- C$_{8}$H$_{8}$N$_{4}$O$_{2}$ (space group P$\bar{1}$): r²SCAN+rVV10 mean Bader basin volume (C) 8.8 Å³, mean Bader basin volume (H) 4.4 Å³, mean Bader basin volume (O) 16.1 Å³, mean Bader basin volume (N) 13.1 Å³
- copper(II) sulfate (space group P$\bar{4}$2c): r²SCAN+U mean Bader basin volume (Cu) 10.6 Å³, mean Bader basin volume (S) 3.4 Å³, mean Bader basin volume (O) 15.5 Å³
- Sr$_{2}$Pt$_{5}$Cu$_{5}$ (space group Pmmm): r2SCAN meta-GGA mean Bader basin volume (Sr) 17.1 Å³, mean Bader basin volume (Pt) 21.3 Å³, mean Bader basin volume (Cu) 12.7 Å³
- Sr$_{6}$TaO$_{8}$ (space group Fm$\bar{3}$m): r2SCAN meta-GGA mean Bader basin volume (Sr) 18.2 Å³, mean Bader basin volume (Ta) 9.1 Å³, mean Bader basin volume (O) 17.5 Å³
- La$_{2}$Pt$_{4}$Zn$_{3}$Ge (space group P$\bar{4}$m2): r2SCAN meta-GGA mean Bader basin volume (La) 21.3 Å³, mean Bader basin volume (Pt) 24.1 Å³, mean Bader basin volume (Zn) 13.1 Å³, mean Bader basin volume (Ge) 16.4 Å³
- C4H6N4O (space group P21/c): r²SCAN+rVV10 mean Bader basin volume (C) 7.1 Å³, mean Bader basin volume (H) 3.3 Å³, mean Bader basin volume (O) 16.5 Å³, mean Bader basin volume (N) 14.2 Å³
- Ca$_{3}$NiCu$_{3}$ (space group C2/m): r2SCAN meta-GGA mean Bader basin volume (Ca) 15.5 Å³, mean Bader basin volume (Ni) 21.2 Å³, mean Bader basin volume (Cu) 26.6 Å³
- CaY$_{2}$Zn$_{2}$ (space group P4/mbm): r2SCAN meta-GGA mean Bader basin volume (Ca) 17.1 Å³, mean Bader basin volume (Y) 21.9 Å³, mean Bader basin volume (Zn) 34.7 Å³